DFT results

According to BEEF-vdW, on RPBE's structures, HgAg3(100) surface (Amm2) (slab: large) (remark: relaxed again to a volume 8% larger than its try's) has an adsorption energy of S by BEEF-vdW of -0.23 eV.